First-principles data

θ-Al2O3 (C2/m), Ca migration by the vacancy mechanism, path: the lowest for long-range travel along one line, on Al's site, paired with a vacancy of Al, charge -4 by HSE (remark: depends on the cell's size; a rival form or path lies close; not checked against measurements) → lowest principal value of the elastic dipole difference, saddle point minus orientation-averaged ground state (positive = expansive) -5.1 eV, middle principal value of the elastic dipole difference between the transition state and the orientational average of the ground state, positive for expansion 11.3 eV, maximum eigenvalue of the elastic dipole difference P_saddle − ⟨P_gs⟩, with ⟨ ⟩ the average over orientations (positive = expansive) 32.6 eV
tetragonal germania, diffusion of interstitial S, path: the lowest for long-range travel along one line, charge 0 by r²SCAN (remark: a rival form or path lies close; not checked against measurements) → lowest principal value of the elastic dipole difference, saddle point minus orientation-averaged ground state (positive = expansive) -7.7 eV, middle principal value of the elastic dipole difference between the transition state and the orientational average of the ground state, positive for expansion -3.2 eV, maximum eigenvalue of the elastic dipole difference P_saddle − ⟨P_gs⟩, with ⟨ ⟩ the average over orientations (positive = expansive) 8.3 eV